Simulation summary

According to PBEsol, BeCu₂SnSeS₃ (P1) (under 10 GPa) (remark: without LO-TO splitting) has a top zone-centre optical mode of 620 cm⁻¹.